Compound & Symmetry & System & Functional & Remark & Energy relative to the ordered I$\bar{4}$m2 structure [meV atom⁻¹] \\
\hline
Ag2 In1 Sb1 Se4 & Cmme & - & DFT (LDA) & doubtful: it includes the strain energy of another functional's geometry & 1.800 \\
LaFeIrSi2 & F222 & F222 order & OFR2 & doubtful: it includes the strain energy of another functional's geometry & -5.594 \\
CsLiCdSe2 & P2/m & - & DFT-r2SCAN & - & 10.72 \\
Ge1 Si2 Sn3 & C222$_{1}$ & - & DFT-HSE06 & - & -0.636 \\
Ag1 Au3 In3 Sb2 & C222$_{1}$ & - & DFT-HSE06 & doubtful: it includes the strain energy of another functional's geometry & -5.904 \\
Cd1 Na1 Rb1 Te2 & Cm & - & DFT (LDA) & doubtful: it includes the strain energy of another functional's geometry & 12.21 \\
Ca1 Fe1 Ni1 Si2 & F222 & - & DFT-HSE06 & doubtful: it includes the strain energy of another functional's geometry & 1.861 \\